Calculations on Sr2Pd4As3Pb [P-4m2] ((110) plane strained biaxially by -2.25%) with PBEsol yield a mean atomic volume of 20.3 A^3/atom.
With r2SCAN+D4, we obtain for In3AlP3As [P3m1] (-1.5% biaxial strain in the (0001) plane) an electron effective mass m* of 0.11 mₑ.
Calculations on Zr2SnTiTe8 [C2/m] ((001) plane strained biaxially by +3%) with HSE06+D3(BJ) yield a computed bandgap of 0.00 eV.
With PBEsol, we obtain for ordered Ba0.5Sr0.5ZrO3 [P4/mmm] a mean atomic volume of 14.4 A^3/atom.
Calculations on La2FeRhO6 [R-3] with SCAN yield a net magnetization of 0.50 Bohr magnetons per atom.
With PBEsol, we obtain for IrCo5Ni4 [P3m1] (under an applied pressure of 2.5 GPa) a unit-cell edge length a of 2.512 Å, a cell parameter along the c axis of 19.87 Å, a density ρ of 11.04 g/cm^3, a mean NN distance of 2.429 Å, a shortest bond length from Co to its first coordination sphere of 2.405 Å and a maximum distance from Co to its first-shell neighbors of 2.558 Å.
With PBEsol, we obtain for B2 PdIn ((110) plane strained biaxially by +1.2%) a mean atomic volume of 17.3 A^3/atom.
Calculations on VRuCu2 [P4/mmm] with PBEsol yield a C13 of 163.1 GPa, a C33 of 292.4 GPa, a C44 of 124.3 GPa, a largest atomic spin magnetic moment of 0.090 μB and an isotropic Poisson ratio (VRH) of 0.346.
Calculations on Ga3As2Sb [Immm] (lattice fixed to that of In3As2Sb) with SCAN+rVV10 yield a N(E) within ~0.2 eV of EF of 0.611 states/eV per atom.
With SevenNet-l3i5 (machine-learned potential), we obtain for BiAlB2O6 [C2] ([100]–[010] shear strain: +3.38%) (remark: doubtful: it relaxed to a cell whose proportions differ from the given one's by over 8%) an energy relative to the unstrained structure of 1.732 meV atom⁻¹ and a tangential stress of 1.071 GPa.
Calculations on GaAl2B2P5 [R3m] (lattice fixed to that of GaAl2B2As5) with GW (G0W0@r2SCAN) yield a computed bandgap of 1.62 eV.
With HSE06+D3(BJ), we obtain for CaSn2Cd3O6 [P4mm] (remark: doubtful: it includes the strain energy of another functional's geometry) a formation enthalpy of -1.20 eV atom⁻¹.